{"compound": "OH-terminated amorphous SiO2 (4.1 OH nm⁻²)", "system": "O atom (in a molecule with no bond to the surface; bonded to C and Si; accepting an H bond from O) of intact adsorbed SiMe3(OEt), surface concentration Γ = 0.69 nm⁻²", "method": "r²SCAN+rVV10", "remark": "one small patch, and a learned potential made the glass; the surface is metastable, as it has a lower form", "r(O-C) [angstrom]": 1.44, "r(O-Si) [angstrom]": 1.69, "accepted H-bond length (H···acceptor, O donor) [angstrom]": 1.72, "height relative to the topmost heavy atom of the surface before adsorption [angstrom]": 0.5}
{"compound": "rock salt GaN with Yb on 25% of the cation sites", "system": "stress-free, one quasi-random Ga36Yb12N48 cell", "method": "r2SCAN meta-GGA", "remark": "the same calculation in r2SCAN+rVV10 missed its lab check", "total energy relative to the wurtzite structure [meV per formula unit]": 567.8}
{"compound": "CH3O/CoSi2(111) adlayer system with Si termination", "system": "in-plane cell area 1.12 nm²", "method": "r²SCAN+rVV10//rev-vdW-DF2", "remark": "not checked against measurements; lies above a mixture of thinner and denser layers in rev-vdW-DF2", "integral formation energy per adsorbate at 3.6 nm⁻² coverage, vs. CH4(g), H2O(g) and H2(g) [eV]": 0.17, "integral formation energy per adsorbate at 5.4 nm⁻² coverage, vs. CH4(g), H2O(g) and H2(g) [eV]": 0.13}
{"compound": "gas-phase reaction ScEt3 + H2O → ScEt2(OH) + C2H6", "method": "PBE0-D3(BJ)", "size of the imaginary frequency along the reaction coordinate at the transition state [cm^-1]": 325, "interatomic distance between oxygen and hydrogen in the transition state, for the bond that breaks [angstrom]": 1.089, "interatomic distance between scandium and carbon in the transition state, for the bond that breaks [angstrom]": 2.315, "d(C-H) of the forming bond in the transition state [angstrom]": 1.658, "d(Sc-O) of the forming bond in the transition state [angstrom]": 2.147}
{"compound": "amorphous HfO2 surface with an OH density of 6.7 nm⁻²", "system": "reaction O-H* + Ru(cymene)(chd) → O-Ru(cymene)(chd·H)* (Ru(cymene)(chd) = (1,3-cyclohexadiene)(p-cymene)ruthenium), A = 1.19 nm² per cell", "method": "rev-vdW-DF2//r²SCAN+rVV10", "remark": "not checked against measurements; one patch of a glass that a learned potential made", "final-state energy with products adsorbed, relative to reactants at infinite separation [eV]": -0.76}
{"compound": "antipolar Pbca phase of Hf0.5Zr0.5O2 with La and Ta substituted on 3.12% and 3.12% of the cation sites, respectively", "system": "zero stress, one Hf15Zr15LaTaO64 special quasirandom structure (SQS)", "method": "DFT-LDA", "remark": "not checked against measurements", "computed band gap (counting any defect levels) [eV]": 3.6}
{"compound": "the gas-phase dissociative ionization e⁻ + ZnMe(GeH3) → Zn(GeH3) + CH3⁺ + 2 e⁻", "method": "r²SCAN-D4//ωB97X-D3(BJ)", "remark": "not checked against measurements", "thermochemical threshold at 0 K [eV]": 12.95}
{"compound": "bare Ru(0001) slab", "system": "reaction Hf(OtBu)4 → Hf(OtBu)3* + OtBu* (Hf(OtBu)4 = tetrakis(tert-butoxo)hafnium) at a full inhibitor layer of bis(dimethylamino)dimethylsilane (bound by SiMe2(NMe2)2 → SiC6H17N2* + ½ H2; 1.9 per nm²), less one molecule per cell,, A = 1.57 nm² per cell", "method": "optB88-vdW//r²SCAN+rVV10", "remark": "not checked against measurements; a product has no bond to the surface, and might desorb", "final-state energy with products adsorbed, relative to reactants at infinite separation [eV]": 0.40}
{"compound": "antipolar Pbca HfO2 with a cation-site Ca fraction of 3.12% and O-site vacancy fractions of 1.56% compensating plus 1.56% uncompensated", "system": "zero stress, one Hf31CaO62 special quasirandom structure (SQS)", "method": "DFT (PBEsol)", "remark": "not checked against measurements", "computed band gap (counting any defect levels) [eV]": 1.6}
{"compound": "layer of surface-bound methylcyclopentadienyl groups on (111)-oriented rhodium", "system": "in-plane cell area 1.57 nm²", "method": "RPBE//rev-vdW-DF2", "remark": "not checked against measurements", "average formation energy per adsorbate at a coverage of 0.6 nm⁻², relative to gas-phase CH4 and H2 [eV]": 6.30, "average formation energy per adsorbate at a coverage of 1.3 nm⁻², relative to gas-phase CH4 and H2 [eV]": 6.40, "average formation energy per adsorbate at a coverage of 1.9 nm⁻², relative to gas-phase CH4 and H2 [eV]": 6.48, "average formation energy per adsorbate at a coverage of 2.5 nm⁻², relative to gas-phase CH4 and H2 [eV]": 6.64, "average formation energy per adsorbate at a coverage of 3.2 nm⁻², relative to gas-phase CH4 and H2 [eV]": 7.31}
{"compound": "a-InGaZnO (In:Ga:Zn = 3:1:2)", "system": "In atom (bonded to 5 O; 3.51 Å from the defect) at interstitial H (charge -1; as H on metal; nearest metals In at 1.7 Å, Zn at 2.4 Å, Zn at 2.4 Å, Zn at 2.5 Å and In at 2.8 Å)", "method": "LAK on r²SCAN geometries", "remark": "such values missed their lab check, which had only other elements; a learned potential made the glass; usually not the lowest form at this charge", "QCC C_Q for In-115 [MHz]": 242}
{"compound": "slab model of the monoclinic HfO2 (001) surface (P21/c, free-standing, 6 cation layers)", "system": "2×1 cell, bare, doped with 2 Al for Hf and 1 O vacancy per 53 Å² cell, dopants in the second cation layer", "method": "r²SCAN+rVV10", "remark": "not checked against measurements", "Al incorporation energy with corundum as the source and monoclinic HfO2 as the sink [eV per Al]": 1.090, "dopant-induced shift in the vacuum-level step ΔE_vac (dopant side minus far side) [eV]": -0.11}
{"compound": "single gas-phase pair of neutral C and Co atoms", "system": "energy: CM frame, scattering: classical, potential: repulsive part, state: lowest found", "method": "scalar-relativistic ωB97M-V", "remark": "not checked against measurements", "transport cross-section σ_tr at E = 100 eV [Å²]": 1.75, "transport cross-section σ_tr at E = 300 eV [Å²]": 1.05, "transport cross-section σ_tr at E = 1000 eV [Å²]": 0.498, "transport cross-section σ_tr at E = 3000 eV [Å²]": 0.204}
{"compound": "bare TiN(100)", "system": "tricarbonyl(1,3-cyclohexadiene)ruthenium adsorbed on a full inhibitor layer of butylphosphonic acid (bound by BuPO3H2 → PC4H10O3* + ½ H2; 5.6 per nm²), less one molecule per cell,, 1.78 nm² cell", "method": "rev-vdW-DF2//r²SCAN+rVV10", "remark": "not checked against measurements", "molecular ΔE_ads (negative for binding) [eV]": -0.47}
{"compound": "strontium-doped wurtzite ZnO (16.7% of cation sites)", "system": "zero stress, one Zn40Sr8O48 special quasirandom structure (SQS)", "method": "r²SCAN+rVV10", "remark": "not checked against measurements", "thickness-mode electromechanical coupling coefficient kt² [%]": 11.1}
{"compound": "bare W(110) slab", "system": "reaction Mo(NtBu)2(NMe2)2 → Mo(NtBu)2(NMe2)* + NMe2* (Mo(NtBu)2(NMe2)2 = bis(tert-butylimido)bis(dimethylamido)molybdenum) at a full inhibitor layer of aniline (bound by aniline → C6H6N* + ½ H2; 2.0 per nm²), 1.48 nm² surface unit cell, gas-phase pressure of 10 Pa", "method": "transition-state theory on r²SCAN+rVV10", "remark": "not checked against measurements; an unconfirmed saddle; the product can fall back, so it assumes a further step that takes 1 s; with estimated vibrations", "log10(net TOF / s⁻¹) at 150 °C, without competing reactions": -14.2, "log10(net TOF / s⁻¹) at 250 °C, without competing reactions": -15.3, "log10(net TOF / s⁻¹) at 350 °C, without competing reactions": -16.0}
{"compound": "interstitial O in amorphous InGaZnO4", "system": "at a site where it rests at charge 0 as a peroxide ion, with O bonded to In at 2.16 Å, In at 2.40 Å, and O bonded to Ga at 1.86 Å, In at 2.24 Å", "method": "HSE06 (relaxed in HSE06)", "remark": "a learned potential made the glass; not checked against measurements, and a related check on crystals missed; one site in one model", "effective U of the defect [eV]": -0.53}
{"compound": "the gas-phase dissociative electron attachment e⁻ + TaCl4(NH2) → TaCl3(NH2)⁻ + Cl", "method": "PBE0-D3(BJ)//ωB97X-D3(BJ)", "remark": "not checked against measurements", "thermochemical threshold at 0 K [eV]": 2.69}
{"compound": "gaseous IrF(CO)3", "system": "name: tricarbonylfluoroiridium", "method": "ωB97X-D3(BJ)", "E_ZPE [eV]": 0.752, "harmonic wavenumber of the lowest-frequency vibration [cm^-1]": 41, "harmonic wavenumber of the highest-frequency mode [cm^-1]": 2283}
{"compound": "transformation of H2O2 plus GaCl2(SbH2)(H2O) into H2O plus GaCl2(OSbH2)(H2O) under aqueous conditions", "system": "1 mol dm⁻³ in pure water, undissociated forms, no explicit solvent", "method": "r²SCAN-D4/SMD//B3LYP-D4", "remark": "checked against only a few measurements", "Gibbs free energy change for the reaction at 25 °C [kJ/mol]": -336.7}
{"compound": "zinc-blende SiGe", "space_group": "F-43m", "system": "Mn on Si's site, an ordered alloy, net spin 4 μB at charge -1 and 5 μB at charge -2", "method": "r2SCAN meta-GGA", "remark": "such energies were too low in their lab check", "vertical PL energy, conduction band electron captured by the defect at q = -1 [eV]": 0.07, "vertical defect-to-conduction-band transition energy, initial charge -2 [eV]": 0.20, "vertical luminescence energy for valence-band hole capture, initial defect charge -2 [eV]": 0.57, "vertical optical transition energy for hole ionization at q = -1 [eV]": 0.70}
{"compound": "monoclinic (P21/c) HfO2 with Y on 12.5% of the cation sites and compensating vacancies on 3.12% of the O sites, with the dopants filling adjacent cation planes in turn, normal to the polar phase's a axis", "system": "variable-cell relaxation to zero stress, Hf28Y4O62 supercell", "method": "r2SCAN meta-GGA", "remark": "not checked against measurements", "total energy difference with respect to the polar Pca2_1 polymorph [meV per formula unit]": -38.0}
{"compound": "perovskite SrTiO3 with 1 Ca for Ti and 1 O vacancy in 8 formula units", "system": "lowest arrangement found, stress-free, space group P1, pseudocubic axes a ≤ b ≤ c", "method": "PBEsol on r²SCAN+rVV10 geometries", "remark": "not checked against measurements", "site-averaged aa component of the Sr Born effective charge tensor [e]": 2.62, "average Z*_bb(Sr) [e]": 2.47, "average Born effective charge of Sr along the c axis [e]": 2.48, "site-averaged aa component of the Ti Born effective charge tensor [e]": 6.02, "average Z*_bb(Ti) [e]": 6.23, "average Born effective charge of Ti along the c axis [e]": 6.14}
{"compound": "parallel bilayer of PtS2 on GaS midway between AbbA BcA and AbbA CaB stacking", "system": "registry given bottom first, anions in caps, strained to a shared lattice constant a", "method": "rev-vdW-DF2", "remark": "not checked against measurements", "dipole potential step (upper vacuum relative to lower vacuum) [mV]": -152.1}